First-principles data

PBEsol (partly with r2SCAN force constants) + T-matrix and Boltzmann transport gives Sb replacing Al (Sb_Al) in B3 aluminium phosphide (zero net charge) (remark: the same calculation in r2SCAN missed its lab check; from a small supercell, whose images affect the defect strongly; the force constants are rough) a critical defect density nc for a 10% loss of lattice thermal conductivity (LTC) at 300 K of 1.5e+18 per cm³ and a critical defect density nc for a 50% loss of lattice thermal conductivity (LTC) at 300 K of 3.3e+19 per cm³.
rev-vdW-DF2//r2SCAN+rVV10 gives the reaction HCl(g) → Cl(surface) + 1/2 H2(g) on initially bare Mo(100), after adsorbing 20.2 Cl per nm² (0.79 nm² cell) (remark: r2SCAN+rVV10 missed its lab check; a rebuilt layer, which a real surface needn't reach; its electronic state is in doubt; r2SCAN+rVV10's magnetism here may be an artefact) a mean reaction energy between zero coverage and this coverage of -0.94 eV.
r2SCAN+rVV10 gives wurtzite GaN with Be on 12.5% of the cation sites and Sn on 12.5% of the cation sites (stress-free, one quasi-random Ga36Be6Sn6N48 cell) a V per cation of 22.56 Å3, a c/a axial ratio of 1.624 and a mean wurtzite u value of 0.3776.
r2SCAN ΔSCF on r2SCAN+rVV10 geometries predicts that a Zn atom (bonded to 2 C, and to N of the surface) of intact adsorbed ZnEt2 on β-Si3N4(0001) slab terminated by 6.0 NH2 and 6.0 NH per square nanometer of surface (surface coverage 0.67 nm⁻²) (remark: its lab check passed, but had no case like this; its calibration, in a metal, may not carry over) has a binding energy Eb of the zinc 2p3/2 level with respect to the vacuum level of the surface without adsorbates (calibrated to one measured line) of 1025.39 eV.
LC-ωPBE-D3(BJ)/SMD//B3LYP-D4 with no outer waters gives the reaction of the [Ag(H2O)5]⁺ cation with the C3H2O4²⁻ dianion in water to produce [Ag(C3H2O4)(H2O)2]⁻ plus 3 H2O (ligand, in any protonation state: malonate) (remark: the same calculation in ωB97M-V/SMD missed its lab check; the method's mean absolute error on like measurements is 8.8 log units; a structure keeps a stray imaginary mode) a log stability constant (log₁₀ K) at 25 °C of 7.7.
HSE06 ΔSCF on r2SCAN geometries gives a hydroxyl's O at interstitial H (charge -1; with two electrons trapped on metals) in amorphous In-Ga oxide (In:Ga = 1:1) (remark: a learned potential made the glass; without the cell's charged background, about 0.2 eV higher per unit of positive charge; some sites may ionize in a larger cell; some sites aren't minima in HSE06; most sites include a lasting rearrangement of the glass; most sites are probably less stable than at charge +1) a mean shift in O 1s core-electron binding energy (ΔCEBE) across 16 sites, measured from the oxygen average in the defect-free film of 0.92 eV, an O 1s chemical shift with respect to the average O 1s binding energy in the defect-free film, lowest of 16 sites of 0.26 eV, a highest of 16 site-resolved oxygen 1s binding-energy shifts, with the oxygen mean in the defect-free film taken as zero of 2.24 eV, a ΔEB(O 1s) averaged over the 3 sites with a first coordination shell of 2 In and 1 Ga, measured from the mean O value in the film without defects of 0.99 eV, a ΔEB(O 1s) relative to the O average in the defect-free film (mean of the 4 sites coordinated to 3 In) of 0.92 eV and a ΔEB(O 1s) averaged over the 3 sites with a first coordination shell of 1 In and 1 Ga, measured from the mean O value in the film without defects of 0.91 eV.
r2SCAN gives hcp Ru Σ7 (0001) twist grain boundary containing Ti (replacing ruthenium 1.1 Å from the grain-boundary plane, one solute atom for every 1.33 nm²) (remark: this method missed its lab check) a segregation energy relative to a substitutional site in bulk Ru (negative = favorable segregation) of -0.33 eV.
ωB97X-D3(BJ) gives gaseous WO2Me⁺ (singlet, cation of: methyldioxotungsten) a Hirshfeld charge on W of 1.24 e, a Hirshfeld atomic charge of each O of -0.18 e and a total Hirshfeld charge of the methyl group of 0.13 e.